Simulation summary

Formula & Case & Theory & Remark & Initial-state ΔBE(Zn 1s) vs. the Zn mean in the defect-free film [eV] & Change in the atom's initial-state Zn 1s binding energy on introducing the defect [eV] \\
\hline
amorphous In-Zn oxide (In:Zn = 2:1) & Zn atom (bonded to 4 O; 3.65 Å from the defect) (the lower in shift of 2 such) at an O vacancy (charge +2; the missing O was bonded to 1 In and 3 Zn; nearest metals Zn at 1.9 Å, Zn at 2.3 Å, Zn at 2.4 Å, In at 2.5 Å and In at 3.3 Å) & DFT (r2SCAN) & not checked against measurements; a learned potential made the glass; without the cell's charged background, about 0.2 eV higher per unit of positive charge; with the core hole its sign may differ & 0.00 & -0.08 \\